DFT results

Crystal	Space group	Case	Theory	Remark	Effective activation energy at 300 °C of diffusion by the Y vacancy, formation plus migration (along a) [eV]	Effective activation energy at 300 °C of diffusion by the Y antisite-vacancy pair, formation plus migration (along a) [eV]	Effective activation energy at 300 °C of diffusion by the Y interstitial, formation plus migration (along a) [eV]
YSi	Cmcm	0.2 at.% excess Si	r²SCAN + dilute-defect thermodynamics	this method missed its lab check on diffusion in compounds	2.87	12.84	8.74